First-principles data

| Formula | Space group | System | Method | Result |
|---|---|---|---|---|
| orthorhombic magnesium tin oxide MgSn2O3 | Pnma | (101) slab, Sn-terminated, with O beneath | r²SCAN | unoccupied surface-state depth (E_c − E_ss) 0.41 eV; directionally averaged tensile surface stress 0.7 N/m |
| Zr2GaC | R-3m | - | r²SCAN | shortest Zr–C distance 2.31 Å; shortest Zr–Ga distance 2.95 Å |